DFT results

Compound  Method  Calculated band gap [eV]
L12 Pd3Ag  MN12-SX  0.00